Task: estimate the r2SCAN+SOC result for TaNb6 [I4/mmm].
Answer: N(E) within ~0.4 eV of EF 1.371 states/eV per atom

Q: What does HSE06 give for the point defect P_As (site 4 of 4) in In5Al2N3As4 [R3m] (8.33% P-doped)?
A: The N(E) within ~0.4 eV of EF is 0.057 states/eV per atom.

Q: What does r2SCAN+rVV10+SOC give for the point defect Li_Mg (next to 8 Mg and 6 Zn) in Mg4Zn3 [R-3] (1-in-16 replacement)?
A: The N(E) within ~0.4 eV of EF is 0.277 states/eV per atom.

Q: What does HSE06 give for the point defect In_Sc^{0} (12-fold site) in Sc3InO2 [Pmmn] (24-site supercell)?
A: The N(E) within ~0.4 eV of EF is 0.199 states/eV per atom.